## Ir2O12Sr6Zn (C2/m, No. 12)
DFT (r2SCAN) results
gap slope with pressure: 4.6 meV/GPa
computed gap slope with log volume: -0.58 eV
log moment slope with log volume: 0.33
hydrostatic bulk modulus: 126 GPa